Computed values

With r²SCAN+D4, we obtain for orthorhombic ScSe₃ (Cmcm, #63) a shear modulus of elasticity of 29 GPa and a modulus of elasticity of 74 GPa.

Calculations on ilmenite-type MnO₃Zn with r²SCAN+U yield a shear modulus of elasticity of 63 GPa and a modulus of elasticity of 171 GPa.

With r²SCAN+rVV10, we obtain for tetragonal CaMgSb (P4/nmm, #129) a shear modulus of elasticity of 25 GPa and a modulus of elasticity of 63 GPa.

With r2SCAN, we obtain for hexagonal Ru₃W (P6₃/mmc, #194) a shear modulus of elasticity of 173 GPa and a modulus of elasticity of 443 GPa.

With r²SCAN+U, we obtain for Mg24Ni7MnO32 (Pm-3m) a shear modulus of elasticity of 128 GPa and a modulus of elasticity of 309 GPa.

With r2SCAN, we obtain for trigonal Bi₂LiRh (P3̄m1, #164) a shear modulus of elasticity of 18 GPa and a modulus of elasticity of 48 GPa.

With r²SCAN+rVV10, we obtain for tetragonal GeIn₂MgN₄ (I4̄2m, #121) a shear modulus of elasticity of 69 GPa and a modulus of elasticity of 179 GPa.

With r²SCAN+rVV10, we obtain for CuAsTe (C2/m) a shear modulus of elasticity of 12 GPa and a modulus of elasticity of 33 GPa.

With r²SCAN+rVV10, we obtain for Ti2V2C3 (R-3m) a shear modulus of elasticity of 155 GPa and a modulus of elasticity of 384 GPa.

Calculations on Ba3Pt8Tl (R3m) with PBEsol yield a shear modulus of elasticity of 52 GPa and a modulus of elasticity of 139 GPa.

With r²SCAN+rVV10, we obtain for monoclinic Nb₁₂Te₁₆Tl (Cm, #8) a shear modulus of elasticity of 41 GPa and a modulus of elasticity of 102 GPa.

With r2SCAN, we obtain for tetragonal Al₅CuZr₂ (P4/mmm, #123) a shear modulus of elasticity of 85 GPa and a modulus of elasticity of 204 GPa.

With r2SCAN, we obtain for orthorhombic caesium ferrate (Pnma, #62) a shear modulus of elasticity of 12 GPa and a modulus of elasticity of 32 GPa.

Calculations on YP5 (P21/m) with r2SCAN yield a shear modulus of elasticity of 46 GPa and a modulus of elasticity of 114 GPa.

Calculations on tetragonal As₂Ni₂Sr (I4/mmm, #139) with r2SCAN yield a shear modulus of elasticity of 33 GPa and a modulus of elasticity of 85 GPa.

With r²SCAN+D4, we obtain for trigonal Ge₂Te₃ (P3̄1m, #162) a shear modulus of elasticity of 8 GPa and a modulus of elasticity of 21 GPa.

With r2SCAN, we obtain for tetragonal Al₄Co₅Re (P4/mmm, #123) a shear modulus of elasticity of 125 GPa and a modulus of elasticity of 307 GPa.

Calculations on trigonal Mo₃Nb₄W₂ (P3̄m1, #164) with r2SCAN yield a shear modulus of elasticity of 96 GPa and a modulus of elasticity of 255 GPa.

Calculations on triclinic Ni₉O₁₀ (P1̄, #2) with r2SCAN yield a shear modulus of elasticity of 94 GPa and a modulus of elasticity of 243 GPa.

Calculations on tetragonal Mo₂Ta₅ (I4/mmm, #139) with r2SCAN yield a shear modulus of elasticity of 51 GPa and a modulus of elasticity of 143 GPa.

With r2SCAN, we obtain for tetragonal Ir₄Mn (I4/m, #87) a shear modulus of elasticity of 181 GPa and a modulus of elasticity of 451 GPa.

With r²SCAN+rVV10, we obtain for orthorhombic TcU₂ (Cmmm, #65) a shear modulus of elasticity of 48 GPa and a modulus of elasticity of 132 GPa.

Calculations on tetragonal B₄O₁₄Sr₅Te (P4/mnc, #128) with r2SCAN yield a shear modulus of elasticity of 42 GPa and a modulus of elasticity of 109 GPa.

Calculations on monoclinic pentasodium triphosphate (C2/c, #15) with r²SCAN+rVV10 yield a shear modulus of elasticity of 27 GPa and a modulus of elasticity of 67 GPa.

With r²SCAN+rVV10, we obtain for tetragonal AsCa₂O₁₂W₂Y (I4₁/a, #88) a shear modulus of elasticity of 46 GPa and a modulus of elasticity of 122 GPa.

Calculations on tetragonal Ge₃LaRu (I4mm, #107) with r2SCAN yield a shear modulus of elasticity of 53 GPa and a modulus of elasticity of 135 GPa.

With r²SCAN+rVV10, we obtain for monoclinic Ca₃Li₂P₄Zn₂ (C2/m, #12) a shear modulus of elasticity of 37 GPa and a modulus of elasticity of 90 GPa.

Calculations on Cu16MgFe7Sn8Se32 (I-42m) with r2SCAN yield a shear modulus of elasticity of 24 GPa and a modulus of elasticity of 64 GPa.

Calculations on cubic Se₄Sr₃Zn (P4̄3m, #215) with r²SCAN+rVV10 yield a shear modulus of elasticity of 4 GPa and a modulus of elasticity of 13 GPa.

With r2SCAN, we obtain for rock-salt CaO (Fm-3m) a shear modulus of elasticity of 82 GPa and a modulus of elasticity of 200 GPa. Experiment gives it a shear modulus of 76.1 GPa (lime, polycrystal, 298 K, 98% dense, ultrasonic interferometry) and a Young's modulus of 181 GPa (polycrystal, 273 K).

Calculations on α-manganomanganic oxide with r²SCAN+U yield a shear modulus of elasticity of 50 GPa and a modulus of elasticity of 133 GPa.

With r2SCAN, we obtain for Zr5TiN6 (C2/m) a shear modulus of elasticity of 156 GPa and a modulus of elasticity of 391 GPa.